Fe3O4 (space group Fd-3m), at 8 GPa; WC; density of states within about 0.4 eV of the Fermi level 0.449 states/eV per atom; spin polarisation near the Fermi level -66.62 %; largest spin moment on one atom 3.281 μB [observed: Fe3O4 (Fd-3m) at ambient pressure: ordered moment 3.82 μB (for Fe, A site, polarized neutron diffraction)]
BaHfNi₄Al₆ (space group P6/mmm), uniaxial strain ε = -3% along [1-100]; DFT (LDA); density of states within about 0.4 eV of the Fermi level 0.557 states/eV per atom
PdMn (space group P4/mmm); DFT-r2SCAN; density of states within about 0.4 eV of the Fermi level 0.322 states/eV per atom; highest zone-centre vibration of the computed cell 212.6 cm⁻¹; largest spin moment on one atom 4.146 μB [observed: PdMn (CuAuI type, P4/mmm): ordered moment 4.4 μB (for Mn, 298 K, neutron diffraction)]
Ir₂NiCuAl₈ (space group C222); DFT-PBEsol; density of states within about 0.4 eV of the Fermi level 0.426 states/eV per atom